Formula, Symmetry, Theory, Transverse acoustic velocity v_T in polycrystalline form [km s⁻¹], Debye temperature derived from elastic moduli [K]
NaLi₃Zn₂Ge₂Se₈, P1, PBEsol, 1.798, 208.2
ScSbO₄, Cmmm, PBEsol, 4.156, 604.3
MgGaScSe2Te2, C2, PBEsol, 1.509, 162.4
InGaAl₂Sb₄, P4̄m2, PBEsol, 2.331, 247.9
MgZn₂Cd₄O₇, Imm2, MACE-MPA-0 (machine-learned potential), 2.138, 292.6
Cu₂InScSe₃S, P1, PBEsol, 1.716, 203.6
Li₂CdSnSe₂Te₂, C2, PBEsol, 1.541, 168.6
BaLaZn₂In₂, P3̄m1, HSE06, 2.128, 228.3